First-principles data

* an intermediate of the gas-phase ligand exchange Ni(CH2CHCH2)Cp + Al(C2H5)3 → Ni(C2H5)Cp + Al(CH2CHCH2)(C2H5)2, singlet, with both the old and the new bonds: ωB97M-V//ωB97X-D3(BJ) (remark: not checked against measurements) enthalpy change from the free reactants at 298 K -15.8 kJ mol⁻¹
* In on Hf's site near the interface of amorphous HfO2 on amorphous InGaZnO4, 1.5 Å into the amorphous HfO2 from interface 1, at a site bonded to 6 O: DFT-HSE06 (remark: one site in one model) net spin moment of the cell at charge +1 0.00 Bohr magnetons, minimum bond length at the In atom (In–O bond), charge state +1 2.077 Å, atomic charge of In in the intrinsic atomic orbital basis, charge state +1 1.16 e
* the reaction 2 Ni(PF3)4(g) + 4 SiHCl3(g) → Ni2Si(s) + 3 SiCl4(g) + 8 PF3(g) + 2 H2(g): optB88-vdW//rev-vdW-DF2 (remark: this method missed its lab check, putting depositions too far uphill) ΔE$_{rxn}$ (electronic) 2.41 eV, reaction free energy at 200 °C with each gas at 1 bar -3.02 eV, reaction free energy at 300 °C with each gas at 1 bar -4.03 eV, reaction free energy at 400 °C with each gas at 1 bar -5.01 eV
* α-cristobalite SiO$_{2}$(101) surface with 4.9 single silanol groups per nm², band of the O-H stretch of hydrogen-bonded OH bonded to Si (2 modes per cell) at the reacting site before the step B-O-H* + HfCl4 → B-O-HfCl3* + HCl (earlier: BCl3 binds at O-H and loses Cl as HCl, then H2O replaces the grafted group's Cl with OH, releasing HCl (twice)), 1.6 nm² surface cell: r2SCAN+rVV10 ⟨d⟩ of the stretching bonds 0.972 Å, Cartesian harmonic force constant k coupling the two atoms along their bond 44.3 eV/Å², hydrogen-bonded H···O separation 1.84 Å
* Ti2AlC (space group P63/mmc), W migration by the vacancy mechanism, starting from W on Al's site and a vacancy of Al, whose lowest pair has W moved to Ti's site: RPBE on r2SCAN geometries (remark: not checked against measurements; the host rearranges differently round the pair and the lone vacancy) solute–vacancy binding energy (positive = attractive) 0.58 eV
* adsorbate-free Ni(111), N atom (in NH2; bonded to 2 H, and to 2 Ni of the surface) of the adsorbed product of the step NH3 → NH2* + H* (NH3 dissociates at a bond to H), at a coverage of 1.20/nm²: r2SCAN ΔSCF on r2SCAN+rVV10 geometries (remark: the product may have lower forms) N 1s core-level binding energy relative to E$_{F}$ (calibrated against one experimental peak) 397.73 eV
* amorphous ternary oxide containing indium and gallium in a mole ratio of 1 to 2, H atom (of a hydroxyl; nearest O at 1.013 and 1.65 Å; its O has Ga at 1.85 Å (which has 4 O), In at 2.35 Å (6 O), In at 2.49 Å (6 O)) at interstitial H (charge +1; as a hydroxyl; nearest metals Ga at 2.4 Å, In at 2.8 Å, Ga at 2.8 Å, In at 3.0 Å and Ga at 3.1 Å): LAK on r2SCAN geometries (remark: such values missed their lab check, which had only other elements; a learned potential made the glass) ²H C_Q 0.168 MHz, quadrupolar asymmetry 0.06
* m-hafnium(IV) oxide, pair made of Zr substituting for Hf and Ta substituting for Hf, charge -1, spin 1, about C1 symmetry, nucleus: Zr with 7 O at 2.06 to 2.29 Å, part of the defect, 3.33 Å from the atom with the most spin: PBEsol on HSE06 geometries (remark: hardly checked against measurements for such a metal; the isotropic part is numerically unsure by about 3 MHz; the isotropic part lacks core polarization) a$_{iso}$(⁹¹Zr) 5.00 MHz
* the reaction Ru(acac)2(CO)2* → Ru(CH3C(O)CHC(CH2)O)(acac)(CO)2* + H* on Ru(10-15) precovered with 5.9 NH per nm², 1.69 nm² cell, acac: acetylacetonate: rev-vdW-DF2 (remark: the search may have missed a lower arrangement of the layer) breaking C-H bond distance at the TS 1.53 Å, imaginary frequency of the transition state (magnitude, rigid slab) 986 cm^-1, transition-state net Bader charge of the adsorbate -1.27 e, ZPE correction to E$_{a}$,fwd -0.17 eV
* A-type lanthanum sesquioxide, Co substituting for La, charge +2, spin 3, about Cs symmetry, nucleus: La with 7 O at 2.32 to 2.77 Å, 3.39 Å from the atom with the most spin: PBEsol on HSE06 geometries (remark: hardly checked against measurements for such a metal; a lower, rearranged state exists; not a gapped ground state in this method; the isotropic part lacks core polarization) isotropic hyperfine constant a$_{iso}$ of ¹³⁹La 7.20 MHz, lanthanum-139 axial hyperfine parameter b (with A∥ = a + 2b) 2.09 MHz
* zinc-blende GaAs (space group F-43m), vacancy of Ga next to interstitial H, net spin 1 μB at charge -1 and 0 μB at charge -2: DFT-r2SCAN (remark: such values missed their lab check) Franck–Condon energy E$_{FC}$ in final charge state -1, from the ground-state geometry of initial charge state -2 0.07 eV, Huang–Rhys factor S for relaxation in charge state -1 from the geometry of charge state -2 5.4, effective phonon energy at charge -1, -1/-2 configuration coordinate 12 meV, Franck–Condon energy E$_{FC}$ in final charge state -2, from the ground-state geometry of initial charge state -1 0.10 eV, Huang–Rhys factor S for relaxation in charge state -2 from the geometry of charge state -1 6.6, effective phonon energy at charge -2, -1/-2 configuration coordinate 14 meV
* bare Al(111), O atom (bonded to N, and to Al of the surface) of intact adsorbed N2O, coverage 0.91 per nm²: r2SCAN+rVV10 (remark: at best metastable, as a reacted form is lower) O–N bond length 1.31 Å, d(O–Al_surf) 1.91 Å, vertical distance above the highest heavy atom of the adsorbate-free surface 2.3 Å
* beta-gallium sesquioxide, pair made of an O vacancy and Zn substituting for Ga, charge state 0, S = 1/2, at the O site coordinated by 3 Ga (mean bond length 1.91 Å) and the Ga site coordinated by 6 O (mean bond length 2.00 Å), approximately C1 symmetry: DFT-HSE06 (remark: this charge is never the stable one) summed spin population Σρ(Ga) 0.59 electrons, summed spin population Σρ(O) 0.35 electrons, summed spin population Σρ(Zn) 0.06 electrons
* the gas-phase protolysis GaH(CH3)2 + H2 → GaH2(CH3) + CH4: ωB97M-V//ωB97X-D3(BJ) (remark: this method missed its lab check on activation energies) singlet TS enthalpy relative to isolated reactants (T = 298 K) 134.8 kJ mol⁻¹
* SiH$_{3}$Cl* → SiH$_{3}$* + Cl* on Co-precovered, Si-terminated CoSi$_{2}$(111) (5.4 Co/nm²), supercell area of 1.12 nm²: harmonic transition-state theory on RPBE//rev-vdW-DF2 (remark: the barrier may be too low, as DFT didn't follow the whole path) base-10 logarithm of the per-site reverse rate constant in s⁻¹ at 300 °C and unit coverages 4.3, log10 of the reaction probability per incident gas molecule at 300 °C 0.0
* monoclinic HfO$_{2}$ (P21/c) alloyed with Sr and Mo at 3.12% and 3.12% of the metal sites, respectively, fully relaxed, single Hf$_{30}$SrMoO$_{64}$ SQS: r2SCAN+rVV10 effective coordination number of Sr 6.7, mean Sr bond length 2.363 Å, effective coordination number of Hf 6.7, mean Hf bond length 2.126 Å, effective coordination number of Mo 6.0, mean Mo bond length 1.963 Å
* tantalum aluminum carbide (Ta$_{2}$AlC) (space group P6$_{3}$/mmc, No. 194), Pd substituting for Ta: DFT-r2SCAN local magnetic moment on Pd 0 Bohr magnetons, relaxation volume ΔV$_{rel}$ 1.5 Å3, closest Pd-Al contact 2.47 Å, closest Pd-C contact 2.60 Å, closest Pd-Ta contact 3.09 Å
* amorphous ternary oxide containing gallium and zinc in a mole ratio of 1 to 1, Ga atom (bonded to 4 O at 1.82 to 1.91 Å) (the higher in coupling of 2 such), pristine structure from quench run 3: DFT-r2SCAN (remark: such values missed their lab check; a learned potential made the glass) ⁷¹Ga quadrupolar coupling constant C_Q 17.2 MHz, quadrupolar asymmetry 0.73
* ordered Ga$_{0.75}$Al$_{0.25}$P (space group P-43m, No. 215), Hf substituting for Ga, alloy with an ordered atomic arrangement: DFT-HSE06 nearest-neighbour Hf–P distance, charge state +1 2.51 Å, magnitude of the Hf displacement from its lattice site for defect charge +1 0.02 Å
* bare β-Si3N4(0001), Ti atom (bonded to 4 N, and to N of the surface) of intact adsorbed Ti(NMe2)4, coverage 0.67 per nm²: r2SCAN ΔSCF on r2SCAN+rVV10 geometries (remark: its lab check passed, but had no case like this; the surface is metastable, as it has a lower form; its calibration, in a metal, may not carry over; at best metastable, as a reacted form is lower; less sure, as electrons probably drifted into a level that the hole pulls down; less sure for a transition metal in a compound) binding energy E$_{b}$ of the titanium 2p3/2 level with respect to the vacuum level of the surface without adsorbates (calibrated to one measured line) 462.61 eV
* Si$_{0.5}$Ge$_{0.5}$(100) with OH on the Si atom and H on the Ge atom of every dimer, alternating sides along the row, band of the Ge-H stretch of GeH bonded to three Si (one mode per cell) at the reacting site before the step O-H* + SiMe3(NMe2) → O-SiMe3* + HNMe2, 1.2 nm² surface cell: rev-vdW-DF2 (remark: not checked against measurements; one random arrangement of the alloy) out-of-plane IR intensity per cell 36 km/mol
* wurtzite aluminium nitride, pair made of Ga substituting for Al and Ca substituting for Al, charge 0, spin 1/2, about C1 symmetry, nucleus: Ga with 4 N at 1.91 to 1.95 Å, part of the defect, 1.95 Å from the atom with the most spin: PBEsol on HSE06 geometries C$_{Q}$(⁶⁹Ga) 14.9 MHz, net spin within the atom's Voronoi cell -0.003 electrons
* HfZrO4 (space group Cmmm), Cd on Hf's site: r2SCAN with HSE06 band edges + a polaron self-interaction correction (remark: such peaks were too low in GaN) emission peak energy for radiative electron capture in charge state -1 3.09 eV
* reaction TaH2Cp2* → TaH2(Cp)* + (Cp)* on N-terminated ε-TaN(10-11): harmonic transition-state theory on rev-vdW-DF2 (remark: this method missed its lab check on barriers) base-10 logarithm of the per-site reverse rate constant in s⁻¹ at 300 °C and unit coverages -1.7